Computed values

[PBEsol] Mg3Y2Si3N8 in Pm, neutral N-site vacancy (site 1 of 6), 32-atom cell: M_tot per cell = 0.970 Bohr magnetons, maximum local spin moment = 0.047 Bohr magnetons
[PBEsol+SOC] diaboleite (H4Pb2CuO4Cl2), Se atom occupying a Cl lattice site (1-fold site), 1 in 4: M_tot per cell = 2.966 Bohr magnetons, maximum local spin moment = 0.713 Bohr magnetons, magnitude of the largest atomic orbital magnetic moment = 0.113 Bohr magnetons
[WC] CaMgF4 in C2/c, neutral interstitial Cu atom, 24-atom cell: M_tot per cell = 0.959 Bohr magnetons, maximum local spin moment = 0.347 Bohr magnetons
[BEEF-vdW] NiCN2 in Cmcm, neutral C-on-Ni antisite, 32-atom cell: M_tot per cell = 0.001 Bohr magnetons, maximum local spin moment = 1.284 Bohr magnetons
[LDA] ZrMoO5 in C2/c, Cl atom occupying an O lattice site (site 2 of 3), 1 in 20: M_tot per cell = 1 Bohr magnetons, maximum local spin moment = 0.335 Bohr magnetons
[r²SCAN+D4] MgGaAlO4 in C2/m, neutral Al-site vacancy, 42-atom cell: M_tot per cell = 3 Bohr magnetons, maximum local spin moment = 0.684 Bohr magnetons
[LDA] TiN3Cl3 in P-1, neutral Ti-site vacancy, 28-atom cell (remark: doubtful: the moment doesn't fit the electron count, so bands are partly filled on this k-mesh): M_tot per cell = 0.986 Bohr magnetons, maximum local spin moment = 0.292 Bohr magnetons
[HSE06] InAlAsSb in P-4m2, neutral Sb-on-Al antisite, 32-atom cell (remark: doubtful): M_tot per cell = 0.000 Bohr magnetons
[MS0] Na2PdH4 in I4/mmm, Fe atom occupying a Pd lattice site, 1 in 4: M_tot per cell = 2 Bohr magnetons, maximum local spin moment = 2.047 Bohr magnetons
[HISS] NbWV2S8 in P3m1, Ta atom occupying a Nb lattice site, 1 in 4: M_tot per cell = 12.05 Bohr magnetons, maximum local spin moment = 1.164 Bohr magnetons
[r²SCAN+rVV10] cinnabar-type CdTe, Mo atom occupying a Cd lattice site, 1 in 12: M_tot per cell = 2 Bohr magnetons, maximum local spin moment = 1.822 Bohr magnetons
[rVV10] AlSeAt in C2/m, neutral Al-on-Se antisite, 36-atom cell: M_tot per cell = 1 Bohr magnetons, maximum local spin moment = 0.154 Bohr magnetons
[PBEsol] RbCaVCl6 in P312, neutral Rb self-interstitial, 27-atom cell: M_tot per cell = 7 Bohr magnetons, maximum local spin moment = 2.100 Bohr magnetons
[r²SCAN+D3(BJ)-ATM] ScRhZn4 in F-43m, Ti atom occupying a Sc lattice site, 1 in 4: M_tot per cell = 1 Bohr magnetons, maximum local spin moment = 1.000 Bohr magnetons
[mBEEF] In4NP2As in P1, Pb atom occupying an In lattice site (site 3 of 4), 1 in 16 (remark: doubtful: the moment doesn't fit the electron count, so bands are partly filled on this k-mesh): M_tot per cell = 0.851 Bohr magnetons, maximum local spin moment = 0.161 Bohr magnetons
[PBEsol] CdCN2 in R-3m, Ge atom occupying a N lattice site, 3.85% Ge: M_tot per cell = 0.999 Bohr magnetons, maximum local spin moment = 0.072 Bohr magnetons
[r2SCAN] LiZnPO4 in I-4, Sn substituting for P, 1 in 5: M_tot per cell = 1 Bohr magnetons, maximum local spin moment = 0.179 Bohr magnetons
[HLE17] ReI3 in P2_1/m, Mo atom occupying a Re lattice site (7-fold site), 1 in 6: M_tot per cell = 1 Bohr magnetons, maximum local spin moment = 0.752 Bohr magnetons
[r²SCAN+D3(BJ)-ATM] BiNbO4 in C2/c, Mo atom occupying a Nb lattice site, 1 in 4: M_tot per cell = 1 Bohr magnetons, maximum local spin moment = 0.545 Bohr magnetons
[r2SCAN] CaAlTaO5 in C2/c, Hg substituting for Al, 1 in 4: M_tot per cell = 1 Bohr magnetons, maximum local spin moment = 0.264 Bohr magnetons
[rVV10] Tl2SnF2Cl4 in C2/m, Hg atom occupying a Tl lattice site, 1 in 8: M_tot per cell = 1 Bohr magnetons, maximum local spin moment = 0.502 Bohr magnetons
[r2SCAN] Gd2CuS2Te2O14 in P-1, neutral O-site vacancy (site 3 of 7), 42-atom cell: M_tot per cell = 30 Bohr magnetons, maximum local spin moment = 6.932 Bohr magnetons
[vdW-DF-C09] Ga2Te3 in I41md, Sb substituting for Te (2-fold site), 1 in 18: M_tot per cell = 1 Bohr magnetons, maximum local spin moment = 0.721 Bohr magnetons
[r2SCAN] zinc-blende AlN, Ru atom occupying an Al lattice site, 3.7% Ru (remark: doubtful: the run may have ended in a false, metastable or unconverged electronic or spin state): M_tot per cell = 5 Bohr magnetons, maximum local spin moment = 2.679 Bohr magnetons